Computed values

At the ωB97M-V/SMD//B3LYP-D4 with 12 explicit outer waters level, the acid dissociation [NbOF2(OH)(H2O)2] ⇌ [NbOF2(OH)2(H2O)]⁻ + H⁺ in water (remark: this method missed its lab check; the method's mean absolute error on like measurements is 1.6 log units) shows a pKa at 25 °C of 3.9 and a standard Gibbs energy of reaction at 25 °C of 22.1 kJ/mol.
According to HSE06, an As_Ca center in α-calcium difluoride (remark: a charge may not be stable; the host's gap may be too narrow) has a transition level above valence band (-1/-2) of 7.32 eV, a transition level below conduction band (-1/-2) of 2.13 eV, a transition level above valence band (-2/-3) of 7.56 eV and a transition level below conduction band (-2/-3) of 1.89 eV.
At the B3LYP-D4/C-PCM level, the first intermediate in the aqueous cleavage of the Si-N bond of Si(NHSiH3)2(OH)-NHSiH3 (a cluster model of silicon nitride) by water (helped by NH4⁺) (3 further explicit waters, etchant at 1 mol/L, associative path; at this point: adduct) shows a Si-N distance (bond to the leaving group) of 1.733 Å.
At the rev-vdW-DF2//r2SCAN+rVV10 level, the reaction O-H* + SiMe2(NMe2)2 → O-SiMe2(NMe2)* + HNMe2 (SiMe2(NMe2)2 = bis(dimethylamino)dimethylsilane) on disordered RuO2 layer on Ru(0001), with 3.8 OH per nm² (a model of ruthenium's native oxide) (supercell area of 1.57 nm²) (remark: r2SCAN+rVV10 missed its lab check on barriers; a higher saddle may lie on the way; includes a change of the surface's moments; includes a rearrangement of the surface; its electronic state is in doubt; one patch of a glass that a learned potential made) shows an activation barrier (from the adsorbed state) of 0.60 eV.